DFT results

When trigonal Zn₂Ag₂MgSr [P3̄m1] is calculated with PBEsol, the lowest zone-centre optic mode frequency (negative when imaginary) is 63.45 1/cm.

When trigonal Sc₂O₂Se [P3̄m1] is calculated with HSE06, the lowest zone-centre optic mode frequency (negative when imaginary) is 148.7 1/cm.

When SnGe5Si2 [Cmm2] (+1.5% biaxial strain in the (001) plane) is calculated with PBEsol, the lowest zone-centre optic mode frequency (negative when imaginary) is 64.57 1/cm.

When orthorhombic Rh₅Ti [Cmmm] is calculated with HSE06, the lowest zone-centre optic mode frequency (negative when imaginary) is 132.3 1/cm.

When monoclinic ZrHfSc₂N₂O₄ [C2] is calculated with PBEsol, the lowest zone-centre optic mode frequency (negative when imaginary) is 45.30 1/cm, the mean high-frequency relative permittivity is 6.393 and the n∞ (orientational average) is 2.528.

We ran PET-MAD-S 1.6 (machine-learned potential) on rhombohedral Ba₄SSe₃ [R3̄m] and found that its lowest zone-centre optic mode frequency (negative when imaginary) is 48.66 1/cm, its average lattice thermal conductivity at 300 K is 4.620 W/m·K, its κL perpendicular to c at 300 K is 4.805 W/m·K, its c-axis lattice thermal conductivity at 300 K is 4.250 W/m·K and its Tr(κL)/3 at 300 K with zero isotopic mass variance is 4.681 W/m·K.

We ran HSE06 on CaY2SnO6 [R3] (+1.5% biaxial strain in the (10-10) plane) and found that its lowest zone-centre optic mode frequency (negative when imaginary) is 145.7 1/cm.

When cubic AlLi₃ [Fm3̄m] is calculated with HSE06, the lowest zone-centre optic mode frequency (negative when imaginary) is 247.4 1/cm.

When trigonal Pt₉NiMn₂ [P3̄m1] (biaxial ε∥ = +0.8%, (0001) plane) is calculated with r2SCAN, the lowest zone-centre optic mode frequency (negative when imaginary) is -34.73 1/cm.

We ran r2SCAN on orthorhombic Pt₃Nb₂ [Immm] and found that its lowest zone-centre optic mode frequency (negative when imaginary) is 83.16 1/cm.

We ran r2SCAN+D3(BJ) on C2H3HgClN [P21/m] and found that its lowest zone-centre optic mode frequency (negative when imaginary) is 33.37 1/cm.

When trigonal GaIn₂N₃ [P3̄m1] (at 15 GPa) is calculated with r2SCAN, the lowest zone-centre optic mode frequency (negative when imaginary) is 126.1 1/cm, the average lattice thermal conductivity at 300 K is 13.16 W/m·K, the κL perpendicular to c at 300 K is 12.37 W/m·K, the c-axis lattice thermal conductivity at 300 K is 14.72 W/m·K and the Tr(κL)/3 at 300 K with zero isotopic mass variance is 13.21 W/m·K.

When orthorhombic C₂N₂ (cyanogen) [Pbca] (at 3 GPa) is calculated with r2SCAN+D3(BJ), the lowest zone-centre optic mode frequency (negative when imaginary) is 72.13 1/cm.

When rhombohedral TlK₂AsCl₆ [R3] (+1.6% biaxial strain parallel to (112̄0), zero out-of-plane strain) is calculated with PBEsol, the lowest zone-centre optic mode frequency (negative when imaginary) is 40.27 1/cm.

When tetragonal TiSrN₂ [P4/nmm] is calculated with r2SCAN, the lowest zone-centre optic mode frequency (negative when imaginary) is 113.2 1/cm, the average lattice thermal conductivity at 300 K is 11.22 W/m·K, the κL perpendicular to c at 300 K is 11.72 W/m·K, the c-axis lattice thermal conductivity at 300 K is 10.24 W/m·K and the Tr(κL)/3 at 300 K with zero isotopic mass variance is 11.31 W/m·K.

When monoclinic GaCa₂SbO₆ [C2/m] is calculated with HSE06, the lowest zone-centre optic mode frequency (negative when imaginary) is 87.52 1/cm.